First-principles data

GaN, N-site Sb (SbN), charge +1, spin 1/2, about C1 symmetry, nucleus: Ga with 4 N at 1.92 to 1.95 Å, 4.98 Å from the atom with the most spin | PBEsol on HSE06 geometries (remark: the isotropic part lacks core polarization) | isotropic hyperfine parameter a(⁶⁹Ga) 22.7 MHz | anisotropic part (A∥ − a_iso)/2 of the ⁶⁹Ga hyperfine interaction 3.81 MHz